Calculated properties

Hf2Te3SCl4 (Cm) was studied in LDA (remark: doubtful: it includes the strain energy of another functional's geometry), where its mixing energy relative to HfS₂Cl₂ and HfTe₂Cl₂ in the C2/m structure equals -6.413 meV atom⁻¹.